First-principles data

## Ta2CTe2 [P-3m1]
r2SCAN+rVV10 results
mean Ta Bader volume: 12.9 Å3
mean C Bader volume: 12.5 Å3
mean Te Bader volume: 30.2 Å3